Calculated properties

| formula | space group | method | result |
|---|---|---|---|
| KNb2O4 | Pmm2 | r2SCAN | calculated band-gap energy 0.00 eV |
| GdBi3O4Cl4 | Pmm2 | r2SCAN+D3 | crystallographic density Dx 7.47 g cm⁻³; E_compound − E_competing phases -8 meV per atom |
| Pa2Ir2Sn | P4/mbm | r2SCAN | net spin moment 0.00 μ_B/atom |
| LuFe2 | P63/mmc | r2SCAN | crystallographic density Dx 10.06 g cm⁻³; E_compound − E_competing phases 20 meV per atom; cohesive energy of the solid 4.60 eV atom⁻¹; DOS(EF) 0.97 per eV per atom |
| NaTa2O4Cl3 | I4/mmm | r2SCAN+rVV10 | B0 53 GPa |
| KB2PO6 | Ama2 | r2SCAN | crystallographic density Dx 2.81 g cm⁻³; E_compound − E_competing phases 62 meV per atom; cohesive energy of the solid 5.82 eV atom⁻¹ |
| IrVO4 | Pnc2 | r2SCAN | calculated band-gap energy 0.00 eV |
| Li2BaGeS4 | I-42m | r2SCAN+rVV10 | net spin moment 0.00 μ_B/atom |
| NiCoO3 | R-3 | r2SCAN+rVV10 | largest local moment 1.15 μ_B; spontaneous magnetization 0.27 T; absolute DOS spin polarization at EF 100 %; FM stabilisation energy against the most favourable competing order 55 meV per magnetic atom |
| double perovskite Ba2NiMoO6 | Fm-3m | r2SCAN | ΔEf -2.52 eV atom⁻¹ |
| Pr5Fe2B6 | R-3m | PBE | average volume per atom 16.7 Å³/atom |
| BiSb3O8 | C2 | HSE06 | calculated band-gap energy 3.87 eV |